Task: estimate the HSE06 on r2SCAN geometries result for a Ga atom (neighbours O at 1.83, 1.84, 1.87 and 1.92 Å; nearest metal In at 3.09 Å; 3.19 Å from the defect) at an O vacancy (charge +2; the missing O was bonded to 1 In, 2 Ga and 1 Zn; nearest metals In at 2.2 Å, Ga at 2.3 Å, Ga at 2.3 Å, Zn at 2.4 Å and Ga at 3.2 Å) in amorphous multicomponent oxide with In, Ga and Zn cations in a mole ratio of 1:2:1 (remark: such values missed their lab check; a learned potential made the glass; includes a lasting rearrangement of the glass; the sign means little, as η is near 1).
Answer: nuclear quadrupole coupling constant C_Q of ⁷¹Ga -15.9 MHz and η_Q 0.99

Task: estimate the HSE06 on r2SCAN geometries result for a Ga atom (bonded to 5 O; 3.26 Å from the defect) at interstitial H (charge -1; as a hydroxyl; nearest metals Ga at 2.4 Å, Ga at 2.5 Å, Ga at 2.7 Å, Ga at 3.3 Å and Ga at 3.3 Å) in amorphous Ga2O3 (remark: such values missed their lab check; a learned potential made the glass; metals trap two of the electrons; includes a lasting rearrangement of the glass).
Answer: nuclear quadrupole coupling constant C_Q of ⁷¹Ga 11.5 MHz